Simulation summary

Q: What does r2SCAN+rVV10 give for a free-standing (001) slab of monoclinic (P21/c) Hf0.5Zr0.5O2 with 6 cation layers (Hf and Zr in alternate planes, 2×1 cell, bare, doped with 2 Lu for Hf and 1 O vacancy per 53 Å² cell, dopants in the second cation layer at the face with the lower vacuum level before doping) (remark: not checked against measurements)?
A: The mean effective coordination number (ECoN) of Lu is 5.8, the average bond length around lutetium is 2.183 angstrom, the average Bader charge of Lu is 2.10 e, the minimum distance between lutetium atoms is 3.51 angstrom, the shortest Lu–V_O distance is 2.08 angstrom and the mean Δ(bond vector) far from dopants is 0.06 angstrom.